DFT results

At the r2SCAN+rVV10 level, the (101) surface of FeBi3 (Pnma) shows a surface energy of 0.29 J m-2.
According to DFT-r2SCAN, Ca<sub>2</sub>YP (#129) has a magnetic moment of 0.02 μB/atom.